PBEsol on HSE06 geometries predicts that substitutional Te (Te_Si) in diamond cubic Si (Fd-3m) (charge +1, spin 1/2, about Td symmetry, nucleus: Te with 4 Si at 2.64 to 2.65 Å, part of the defect, 2.64 Å from the atom with the most spin) (remark: probably depends on the cell's size; sensitive to the k-mesh) has a spin density integrated over the atom's Voronoi cell of 0.025 electrons.